With PBEsol, we obtain for ZrCaO3 [Cm, #8] (remark: doubtful) a directionally averaged hole effective mass (harmonic mean) of 2.801 m₀.
Calculations on GaInO3 [Cm, #8] (ε_[010] = -3%, uniaxial) with PBE+D3 (remark: doubtful) yield a directionally averaged hole effective mass (harmonic mean) of 2.402 m₀.
With BLYP, we obtain for TiSn2Ba3O9 [P4/mmm, #123] (biaxial ε∥ = +1.6%, (100) plane) a directionally averaged hole effective mass (harmonic mean) of 1.488 m₀.
Calculations on Mo2W2S5Se3 [Cm, #8] (applied [001]–[010] shear of +4.5%) with PBE+D3(BJ) yield a directionally averaged hole effective mass (harmonic mean) of 0.763 m₀, a strain energy of 10.01 meV atom⁻¹ and a shear stress σs of 3.879 GPa.
With LDA, we obtain for GaB7N8 [Imm2] (at 1 GPa) a directionally averaged hole effective mass (harmonic mean) of 0.809 m₀.
Calculations on Ti2SrBaO6 [P4/mmm, #123] (biaxial ε∥ = +3%, (001) plane) with PBEsol (remark: doubtful) yield a directionally averaged hole effective mass (harmonic mean) of 1.174 m₀.
Calculations on AlB4N5 [Fmm2, #42] with LDA (remark: doubtful) yield a directionally averaged hole effective mass (harmonic mean) of 2.692 m₀.
Calculations on Ta3NbO10 [Pm] (-2.4% biaxial strain in the (001) plane) with PBEsol yield a directionally averaged hole effective mass (harmonic mean) of 1.900 m₀, a strain energy of 13.48 meV atom⁻¹ and an average in-plane stress (tensile positive) of -5.523 GPa.
With LDA, we obtain for Ga3InN4 [Cm, #8] (biaxial ε∥ = -0.5%, (100) plane) a directionally averaged hole effective mass (harmonic mean) of 0.287 m₀.
With WC, we obtain for LiFeBiNbO6 [Pm] (remark: doubtful) a directionally averaged hole effective mass (harmonic mean) of 3.500 m₀.
Calculations on Y3LaO6 [P3m1, #156] with AM05 yield a directionally averaged hole effective mass (harmonic mean) of 1.098 m₀.
Calculations on Al2ScLaO6 [R32, #155] with PBE yield a directionally averaged hole effective mass (harmonic mean) of 0.999 m₀.
Calculations on AlGaIn2O6 [R3, #146] with PW91 (remark: doubtful) yield a directionally averaged hole effective mass (harmonic mean) of 1.947 m₀.
With PBEsol, we obtain for YScAlN3 [Cm] (+3% uniaxial strain along [010], other dimensions held) a directionally averaged hole effective mass (harmonic mean) of 0.426 m₀, a strain energy of 11.18 meV atom⁻¹ and a uniaxial normal stress (compression negative) of 10.53 GPa.
With PBE+D3, we obtain for SnSi5C6 [P3m1, #156] a directionally averaged hole effective mass (harmonic mean) of 0.617 m₀.
Calculations on Al5B2P7 [Imm2, #44] (biaxial ε∥ = +3%, (001) plane) with PBE yield a directionally averaged hole effective mass (harmonic mean) of 0.316 m₀.